Calculated properties

| crystal | symmetry | case | theory | remark | equilibrium activation energy of diffusion by vacancies, from its most stable site [eV] |
|---|---|---|---|---|---|
| gold | Fm3̄m | lithium impurity atoms dissolved | RPBE on r2SCAN geometries | the same calculation in r2SCAN missed its lab check on differences between solutes | 0.80 |
| molybdenum | Im3̄m | antimony impurity atoms dissolved | RPBE on r2SCAN geometries | the same calculation in r2SCAN missed its lab check on differences between solutes | 3.81 |
| zirconium | P6₃/mmc | rhenium impurity atoms dissolved | RPBE on r2SCAN geometries | the same calculation in r2SCAN missed its lab check on differences between solutes | 2.78 |
| ruthenium | P6₃/mmc | yttrium impurity atoms dissolved | PBEsol on r2SCAN geometries | the same calculation in r2SCAN missed its lab check on differences between solutes | 4.53 |